{"compound": "a shorted capacitor of polar (Pca21) Hf0.5Zr0.5O2 (001) between Ti-ended TiN(111) electrodes", "system": "8 cation planes thick, ordered alloy, rock-salt TiN strained to fit the film, single domain, polarization counted from cubic fluorite, with Si in place of all the outermost cations at its top interface", "method": "r2SCAN+rVV10", "remark": "not checked against measurements; an interface reacted; such voltages were far off in lab checks, mostly with the wrong sign", "built-in bias from the top-minus-bottom electron barrier difference at zero electric displacement [V]": 0.46}
{"compound": "a shorted capacitor of wurtzite Al0.67Sc0.33N (0001) on Mo(110) and under Ti-ended TiN(111)", "system": "8 cation planes thick, ordered alloy with zigzag chains of the rarer cation, bcc Mo and rock-salt TiN strained to fit the film, abrupt single-domain model", "method": "PBEsol on r2SCAN+rVV10 geometries", "remark": "not checked against measurements; the top electrode is strained by up to 5.6%; such voltages were far off in lab checks, mostly with the wrong sign", "built-in bias from the top-minus-bottom electron barrier difference at zero electric displacement [V]": -0.03}
{"compound": "MFM capacitor of tetragonal (P4mm) PbZr0.5Ti0.5O3 (001) with its TiN(001) top and bottom electrodes shorted", "system": "16 cation planes thick, ending in (Zr,Ti)O2 below and PbO above, ordered alloy, rock-salt TiN strained to fit the film, abrupt single-domain model", "method": "LDA on r2SCAN+rVV10 geometries", "remark": "not checked against measurements; the electrode is strained by up to 5.5%; sensitive to spin; a band edge may be pinned at the Fermi level; carriers spilled into the film in r2SCAN+rVV10, so barriers and fields reflect a pinned band edge, not the interface; electrons in the film probably pin an interface's barrier; such voltages were far off in lab checks, mostly with the wrong sign", "built-in bias from the top-minus-bottom electron barrier difference at zero electric displacement [V]": 0.16}
{"compound": "W/o-HfO2/W stack in short circuit ((001)-oriented Pca2_1 film, (110)-oriented metal)", "system": "8 cation planes thick, bcc W strained to fit the film, abrupt single-domain model, polarization counted from cubic fluorite, with 1/2 O removed and 1/2 N added for each outermost cation at its top interface", "method": "PBEsol on r2SCAN+rVV10 geometries", "remark": "not checked against measurements; such voltages were far off in lab checks, mostly with the wrong sign", "built-in bias from the top-minus-bottom electron barrier difference at zero electric displacement [V]": -0.39}
{"compound": "Mo/o-ZrO2/Mo stack in short circuit ((001)-oriented Pca2_1 film, (110)-oriented metal)", "system": "8 cation planes thick, bcc Mo strained to fit the film, abrupt single-domain model, polarization counted from cubic fluorite, with 1/2 N added for each outermost cation at its top interface", "method": "r2SCAN+rVV10", "remark": "not checked against measurements; such voltages were far off in lab checks, mostly with the wrong sign", "built-in bias from the top-minus-bottom electron barrier difference at zero electric displacement [V]": -0.25}
{"compound": "a shorted capacitor of polar (Pca21) HfO2 (001) between Ti-ended TiN(111) electrodes", "system": "8 cation planes thick, rock-salt TiN strained to fit the film, abrupt single-domain model, polarization counted from cubic fluorite, with 1/2 O removed and 1/2 N added for each outermost cation at its top interface", "method": "r2SCAN+rVV10", "remark": "not checked against measurements; a band edge is near the Fermi level in r2SCAN+rVV10, so carriers may spill into the film; electrons in the film probably pin an interface's barrier; such voltages were far off in lab checks, mostly with the wrong sign", "built-in bias from the top-minus-bottom electron barrier difference at zero electric displacement [V]": -0.29}
{"compound": "polar Pca2_1 Hf0.5Zr0.5O2(001) slab between the O faces of two IrO2(100) electrodes shorted together", "system": "8 cation planes thick, ordered alloy, rutile IrO2 strained to fit the film, abrupt single-domain model, polarization counted from cubic fluorite, with 1/2 O added and 1/2 H added for each outermost cation at its top interface", "method": "PBEsol on r2SCAN+rVV10 geometries", "remark": "not checked against measurements; sensitive to spin; such voltages were far off in lab checks, mostly with the wrong sign", "built-in bias from the top-minus-bottom electron barrier difference at zero electric displacement [V]": 1.42}
{"compound": "a shorted capacitor of polar (Pca21) Hf0.5Zr0.5O2 (001) between W(110) electrodes", "system": "8 cation planes thick, ordered alloy, bcc W strained to fit the film, abrupt single-domain model, polarization counted from cubic fluorite, with Mo in place of the metal of the electrode's first plane at its top interface", "method": "LDA on r2SCAN+rVV10 geometries", "remark": "not checked against measurements; such voltages were far off in lab checks, mostly with the wrong sign", "built-in bias from the top-minus-bottom electron barrier difference at zero electric displacement [V]": -0.13}